Simulation summary

Crystal  Symmetry  System  Method  Vacuum work function [eV]
Sc2In2AlN5  C2/m  (100) surface, 4.6 Å film  PBE  4.63